unsupported 4-cation-layer (001) slab cleaved from ferroelectric o-ZrO2 (Pca21), polar axis c, 1×2 cell, with 1 × (O²⁻ added on the positive face and O²⁻ taken off on the negative face) per 53 Å² cell | r2SCAN+rVV10 (remark: not checked against measurements; it may have no barrier to the lower form; only metastable) | change from the bulk in the spacing between cation layers 1 and 2 (counted from the polarization's positive face): -4.0 % | change from the bulk in the spacing between cation layers 2 and 3 (counted from the polarization's positive face): -0.3 % | change from the bulk in the spacing between cation layers 3 and 4 (counted from the polarization's positive face): -3.1 %
m-HfO2 (010) slab in vacuum (P21/c, 6 cation layers), with 2 × (O replaced by 2 F) on each face per 26 Å² cell | r2SCAN+rVV10 (remark: not checked against measurements) | change from the bulk in the spacing between cation layers 1 and 2 (counted from the surface, mean of both faces): 0.6 % | change from the bulk in the spacing between cation layers 2 and 3 (counted from the surface, mean of both faces): 0.1 % | change from the bulk in the spacing between cation layers 3 and 4 (counted from the surface, mean of both faces): 0.0 %
unsupported 12-cation-layer (100) slab cleaved from ferroelectric o-Hf0.5Zr0.5O2 (Pca21), polar axis c, Hf and Zr in alternate planes, bare | r2SCAN+rVV10 (remark: this method missed its lab check) | change from the bulk in the spacing between cation layers 1 and 2 (counted from the polarization's positive face): 1.1 % | change from the bulk in the spacing between cation layers 2 and 3 (counted from the polarization's positive face): 0.8 % | change from the bulk in the spacing between cation layers 3 and 4 (counted from the polarization's positive face): 0.3 % | change from the bulk in the spacing between cation layers 4 and 5 (counted from the polarization's positive face): 0.2 % | change from the bulk in the spacing between cation layers 5 and 6 (counted from the polarization's positive face): 0.1 % | change from the bulk in the spacing between cation layers 6 and 7 (counted from the polarization's positive face): 0.1 %
a free-standing (001) film of 2 cation layers cut from anatase (I41/amd) TiO2, bare | r2SCAN+rVV10 (remark: this method missed its lab check) | change from the bulk in the spacing between cation layers 1 and 2 (counted from the surface, mean of both faces): -5.3 %